First-principles data

formula  space group  method  minimum optical mode frequency at Γ from a machine-learning force field (MLFF, imaginary modes negative) [cm^-1]  highest zone-centre mode wavenumber from an ML force field neglecting LO/TO splitting [cm^-1]  lowest vibrational wavenumber among modes that double the unit cell (machine-learned force field, negative when imaginary) [cm^-1]  frequency of the most unstable phonon mode with a machine-learned interatomic potential (negative, or 0 if all modes are stable) [cm^-1]  maximum phonon frequency (machine-learning potential) [cm^-1]  mean phonon frequency ⟨ω⟩ (MLIP) [cm^-1]
La$_3$Ag$_3$As$_4$  R$\bar{3}$m  PET-MAD, harmonic, on a structure that the potential relaxed and DFT didn't  47  171  16  0  188  109